Calculated properties

When RhCl(CO)2 adsorbed on Al/Rh-terminated RhAl(110) precovered with 5.9 CH3 per nm² (1.01 nm² cell) is calculated with rev-vdW-DF2 (remark: it may split as it lands), the shortest bond from adsorbate Rh to surface Al is 2.50 Å, the shortest bond from adsorbate Rh to surface Rh is 2.75 Å, the shortest bond from adsorbate C to surface Rh is 2.04 Å, the shortest bond from adsorbate Cl to surface Al is 2.38 Å, the longest Rh-C bond length within the adsorbate is 1.95 Å and the longest C-O bond length within the adsorbate is 1.19 Å.